Calculated properties

lithium niobate-type MgTiO₃, substitutional H on the O site, 1/24 substitution by r2SCAN => energy of substitution 5.3 eV
orthorhombic Al1 As6 In6 P1 (Imm2), substitutional S on the As site (site 3 of 3), 1/12 substitution by HSE06 (remark: doubtful: it includes the strain energy of another functional's geometry) => energy of substitution 0.4 eV
ScSbSeTe2, Br substituting for Se in a sheet, 1 in 4 by PET-OMAD-S (machine-learned potential) => energy of substitution 0.0 eV
Sr2Cu3O5 (Cmmm), Lu substituting for Sr, 1 in 8 by MACE-MPA-0 (machine-learned potential) => energy of substitution -2.3 eV
monoclinic As5 Ga6 P1 (Pm), substitutional Si on the Ga site (site 3 of 6), 1/12 substitution by PBEsol (remark: doubtful) => energy of substitution 1.2 eV
In7GaAs6Sb2 (Pm), Hg substituting for In (site 6 of 7), 1 in 14 by vdW-DF2 (remark: doubtful: it includes the strain energy of another functional's geometry) => energy of substitution 1.4 eV
triclinic Ba4 I5 P1 (P1̄), substitutional Se on the I site (site 3 of 3), 1/15 substitution by r2SCAN => energy of substitution 1.2 eV
Nb2 Pd1 Te6, substitutional Sn on the Nb site in a sheet, 1/6 substitution by rev-vdW-DF2 (remark: doubtful: it includes the strain energy of another functional's geometry) => energy of substitution 2.2 eV
monoclinic Nb1 Te4 (C2/c), substitutional Rh on the Nb site, 1/6 substitution by MACE-MPA-0 (machine-learned potential) => energy of substitution 2.0 eV
rhombohedral La2 O6 Sr1 Zr1 (R3), substitutional vanadium on the Zr site, 1/4 substitution by r2SCAN => energy of substitution 3.8 eV
tetragonal Ag1 Cu1 Ge1 Te4 Zn1 (I4̄), substitutional Au on the Ag site, 1/4 substitution by r2SCAN+SOC (remark: doubtful: it includes the strain energy of another functional's geometry) => energy of substitution 0.2 eV
orthorhombic K1 Nb1 O3 (Amm2), substitutional Ru on the Nb site, 1/8 substitution by r2SCAN => energy of substitution 7.1 eV
Zr5Mo (P4/mmm), Mn substituting for Zr (next to 4 Mo and 9 Zr), 1 in 20 by r2SCAN => energy of substitution 0.2 eV
trigonal Se3 Te3 Ti1 Zr2 (P3m1), substitutional As on the Se site (site 3 of 3), 1/12 substitution by HSE06+D3(BJ) => energy of substitution 1.8 eV
Zr2TiS3Se3, Sc substituting for Zr (next to 3 S and 3 Se) in a sheet, 1 in 6 by TM (remark: doubtful: it includes the strain energy of another functional's geometry) => energy of substitution 0.1 eV
tetragonal Ge11 Sn1 (P4̄m2), substitutional Al on the Ge site (site 1 of 6), 1/44 substitution by r2SCAN+D3(BJ)-ATM (remark: doubtful: it includes the strain energy of another functional's geometry) => energy of substitution 0.2 eV
hexagonal HgO, substitutional Se on the Hg site, 1/12 substitution by HSE06 (remark: doubtful: it includes the strain energy of another functional's geometry) => energy of substitution 0.6 eV
trigonal S1 Se4 Te1 Zr3 (P3m1), substitutional P on the S site, 1/4 substitution by r2SCAN+rVV10 => energy of substitution 2.1 eV
n = 2 Ruddlesden–Popper Sr₃Ti₂O₇, substitutional Mg on the Ti site, 1/8 substitution by PET-OMat-S (machine-learned potential) => energy of substitution 5.5 eV
IrNiSi (F-43m), Sb substituting for Si, 1 in 8 by rev-vdW-DF2 (remark: doubtful: it includes the strain energy of another functional's geometry) => energy of substitution 2.2 eV
TaNb2WCo8 (P3m1), Zr substituting for Nb (next to 12 Co, 1 Nb and 3 W), 1 in 6 by r2SCAN+SOC (remark: doubtful: it includes the strain energy of another functional's geometry) => energy of substitution -0.1 eV
Mg2CdZnS4 (I-42m), Cu substituting for Cd, 1 in 4 by HSE06 (remark: doubtful: it includes the strain energy of another functional's geometry) => energy of substitution 1.8 eV
D022 VAl₃ (I4/mmm), substitutional Sc on the Al site (site 1 of 2), 1/27 substitution by LAK (remark: doubtful: it includes the strain energy of another functional's geometry) => energy of substitution 0.7 eV
trigonal As2 In6 P1 Sb3 (P3m1), substitutional Te on the As site (site 2 of 2), 1/6 substitution by mBEEF (remark: doubtful: it includes the strain energy of another functional's geometry) => energy of substitution 0.2 eV